First-principles data

compound  symmetry  method  result
Hf4Zn3Ga  Pmmm  r²SCAN  ρλ product along the least favorable axis 25.2 ×10⁻¹⁶ Ω m²
La3Pt2AgIn3  P-62m  r²SCAN  ρλ product along the least favorable axis 48.3 ×10⁻¹⁶ Ω m²
K4ThPu3S8  R-3m  r²SCAN+rVV10  ρλ product along the least favorable axis 649 ×10⁻¹⁶ Ω m²; charge-current spin polarization P_j 100 %
Sr3LaPd8  R3m  r²SCAN  ρλ product along the least favorable axis 20.0 ×10⁻¹⁶ Ω m²
Ho5Tl3  I4/mcm  r²SCAN  ρλ product along the least favorable axis 82.2 ×10⁻¹⁶ Ω m²
Pd3AuZn4  P4/mmm  r²SCAN  ρλ product along the least favorable axis 12.3 ×10⁻¹⁶ Ω m²
La2Ir4CuSn3  P-4m2  r²SCAN  ρλ product along the least favorable axis 34.4 ×10⁻¹⁶ Ω m²
Ca4Rh  Cmce  r²SCAN+rVV10  ρλ product along the least favorable axis 26.2 ×10⁻¹⁶ Ω m²
FeIr2Al4  R-3m  r²SCAN  ρλ product along the least favorable axis 55.9 ×10⁻¹⁶ Ω m²; charge-current spin polarization P_j 20 %
Li4FePtO6  C2  r²SCAN+U  ρλ product along the least favorable axis 71.3 ×10⁻¹⁶ Ω m²; charge-current spin polarization P_j 100 %
Bi6SnO12  R-3  r²SCAN  ρλ product along the least favorable axis 83.4 ×10⁻¹⁶ Ω m²; charge-current spin polarization P_j -68 %
Mn5Co4Ru  P4/mmm  r²SCAN  ρλ product along the least favorable axis 16.7 ×10⁻¹⁶ Ω m²; charge-current spin polarization P_j 47 %